DFT results

| crystal | symmetry | system | functional | remark | average Si–N bond length over 3 bonds to the defect Si [Å] |
|---|---|---|---|---|---|
| β-silicon nitride | P6_3/m | silicon antisite on the nitrogen site next to magnesium replacing silicon, charge state +3, C1 symmetry, close to Cs | RPBE at r²SCAN's lattice | may depend on the cell's size and k-points | 1.713 |